{"compound": "substoichiometric polar Pca2_1 HfO₂ with uncompensated oxygen vacancies occupying 3.12% of the O sublattice", "system": "film orientation: (111), biaxial strain: -2%, cell: Hf₃₂O₆₂", "method": "r2SCAN+rVV10", "Z*(Hf), mean [e]": 5.13, "Z*(O), mean [e]": -2.65}
{"compound": "polar orthorhombic (Pca21) HfO2", "system": "(011) film at +1% biaxial strain", "method": "r2SCAN+rVV10", "Z*(Hf), mean [e]": 5.20, "Z*(O), mean [e]": -2.60}
{"compound": "polar orthorhombic (Pca21) Hf0.5Zr0.5O2", "system": "(001) film at +1% biaxial strain, one quasi-random Hf16Zr16O64 cell", "method": "r2SCAN+rVV10", "Z*(Hf), mean [e]": 5.24, "Z*(Zr), mean [e]": 5.33, "Z*(O), mean [e]": -2.64}